Calculated properties

| crystal | space group | method | result |
|---|---|---|---|
| AcPtAl2Ge | I4mm | r2SCAN | volume per atom 21.0 A^3/atom |
| Ca3C3Se | P3m1 | r2SCAN | VB1–VB2 splitting 0.00 eV |
| monoclinic Na2CeCdO4 | P2/m, monoclinic | r2SCAN shifted to the HSE06 gap | index of refraction at 589 nm for light polarized 39° from the c-axis 1.88; index of refraction for b-polarized light (589 nm) 2.01; refractive index n at 20° from [100] (λ = 589 nm) 2.05 |
| tetragonal Ca2Pt3AgGe4 | P-4m2, tetragonal | r2SCAN | electronic density of states at the Fermi level N(E_F) 0.39 per eV per atom |